Calculated properties

r2SCAN+rVV10 gives the needle-like strontium hafnium selenide (010) surface a surface formation energy of 0.73 J/m².

r²SCAN predicts that the (110) surface of Ba2ZnUO6 (space group Fm-3m) has a surface formation energy of 0.83 J/m².

r2SCAN+rVV10 predicts that the (210) surface of SnTe3 (space group P4/mmm) has a surface formation energy of 0.33 J/m².

r²SCAN gives the Li4Zn2GaNbS8 (111) surface (space group P-42m) a surface formation energy of 0.33 J/m².

r2SCAN+rVV10 predicts that the (-243) surface of Mg5InAl9Te20 (space group P1) has a surface formation energy of 0.56 J/m².

r²SCAN predicts that the ScHf7Au8In8 (111) surface (space group F-43m) has a surface formation energy of 1.40 J/m².

r²SCAN gives the RbBa7Sc4Nb4O24 (001) surface (space group Cm) (remark: may be polar) a surface formation energy of 1.14 J/m².

r²SCAN gives the LiBa24Sb6I29 (201) surface (space group C2/m) a surface formation energy of 0.14 J/m².